Simulation summary

We ran r2SCAN+rVV10 on tetragonal Ba4 Bi1 P1 in P4/mmm and found that its n(Ba 5p) per atom summed over filled states is 6.0, its centroid of the occupied Ba 5p PDOS (EF = 0) is -14.67 eV, its n(Bi 6s) per atom summed over filled states is 1.8, its centroid of the occupied Bi 6s PDOS (EF = 0) is -10.63 eV, its n(Bi 6p) per atom summed over filled states is 4.9 and its centroid of the occupied Bi 6p PDOS (EF = 0) is -2.18 eV.
When orthorhombic Cu1 In4 Ir1 Sc2 in Amm2 is calculated with r2SCAN, the n(In 5s) per atom summed over filled states is 1.1, the centroid of the occupied In 5s PDOS (EF = 0) is -6.22 eV, the n(In 5p) per atom summed over filled states is 2.4 and the centroid of the occupied In 5p PDOS (EF = 0) is -3.22 eV.